Simulation summary

[RPBE] WC-type NbN (P6̄m2, #187): density of states within about 0.2 eV of the Fermi energy = 0.110 states/eV per atom